First-principles data

Calculations on an O atom (bonded to Ru, and to Hf of the surface) of intact adsorbed RuO4 on aminated (001)-oriented monoclinic HfO2 with surface densities of 3.8 nm⁻² for bridging NH2 and 3.8 nm⁻² for bridging OH (adsorbed at a surface density of 0.95 × 10¹⁴ per cm²) with PBEsol ΔSCF on r2SCAN+rVV10 geometries (remark: its lab check passed, but had no case like this; the surface is metastable, as it has a lower form; less sure, as electrons probably drifted into a level that the hole pulls down) yield an O 1s BE (vs. E_vac of the adsorbate-free surface, one-point calibration to experiment) of 536.69 eV and a XPS chemical shift of O 1s from the substrate component of 1.88 eV.
With HSE06 ΔSCF on r2SCAN+rVV10 geometries, we obtain for a surface O atom (bonded to H and Si, and to Al of the adsorbate; donating an H bond to O; 0.1 Å below the adsorbate-free surface's top heavy atom) beside intact adsorbed AlI3 on α-cristobalite SiO2(101) with 4.9 single silanols per nm² (coverage 0.61 per nm²) (remark: its lab check passed, but had no case like this) an O 1s BE (vs. E_vac of the adsorbate-free surface, one-point calibration to experiment) of 539.87 eV and a XPS chemical shift of O 1s from the substrate component of 1.92 eV.
With HSE06 ΔSCF on r2SCAN+rVV10 geometries, we obtain for a surface O atom (bonded to 2 Al, and to W of the adsorbate; 0.2 Å above the adsorbate-free surface's top heavy atom) beside reacted WOCl4 (split into Cl2OW (on Al and O) and 2 × Cl (on Al)) on clean α-Al2O3(0001) (adsorbed at a surface density of 0.73 × 10¹⁴ per cm²) (remark: its lab check passed, but had no case like this; other products may be lower) an O 1s BE (vs. E_vac of the adsorbate-free surface, one-point calibration to experiment) of 536.89 eV and a XPS chemical shift of O 1s from the substrate component of 1.66 eV.
Calculations on a surface O atom (bonded to H and 2 Zr; donating an H bond to O; level with the adsorbate-free surface's top heavy atom) beside reacted tBuOH (split into C4H9O (on Zr) and H (on O)) on clean m-ZrO2(-111) (adsorbed at a surface density of 0.75 × 10¹⁴ per cm²) with PBEsol ΔSCF on r2SCAN+rVV10 geometries (remark: its lab check passed, but had no case like this; other products may be lower) yield an O 1s BE (vs. E_vac of the adsorbate-free surface, one-point calibration to experiment) of 536.41 eV and a XPS chemical shift of O 1s from the substrate component of 1.07 eV.